DFT results

Mg2ZrPt4Ge (P4/mmm) | OFR2 | ΔHf: -0.73 eV atom⁻¹
Bi3SbSeTe5 (Cm) | r2SCAN+D4 | ΔHf: -0.26 eV atom⁻¹
TiNbMoZn (P4mm) | N12 | ΔHf: -0.13 eV atom⁻¹
Ga4PAs2Sb (R3m) | MACE-MPA-0 (machine-learned potential) | ΔHf: -0.28 eV atom⁻¹
W2Nb2GeSi7 (P4mm) | MACE-MPA-0 (machine-learned potential) | ΔHf: -0.37 eV atom⁻¹
CaRhNiGa2 (I-4m2) | SevenNet-l3i5 (machine-learned potential) | ΔHf: -0.58 eV atom⁻¹
Sr2Ag (I4/mcm) | PET-OMat-S (machine-learned potential) | ΔHf: -0.21 eV atom⁻¹
ThCdNAs (R-3m) | PBEsol | ΔHf: -1.07 eV atom⁻¹
W2TaMo3 (P2/m) | LAK (remark: doubtful: it includes the strain energy of another functional's geometry) | ΔHf: -0.04 eV atom⁻¹
Ba2SrIn2As3P (Cm) | r2SCAN+D3(BJ)-ATM+SOC (remark: doubtful: it includes the strain energy of another functional's geometry) | ΔHf: -1.05 eV atom⁻¹
Mg3CdCu2 (P4/mmm) | r2SCAN | ΔHf: -0.08 eV atom⁻¹
Zr3Se4Te2 (P-3m1) | rVV10 | ΔHf: -1.15 eV atom⁻¹